Compound	Space group	Case	Theory	avg. NN distance rNN [Å]	Separation of the film's two opposite outermost atomic planes [Å]	Minimum distance between any two atoms [Å]
Co4Cu	I4/m	(110)-oriented surface, 11.7-Å-thick slab	r2SCAN	2.397	10.65	2.309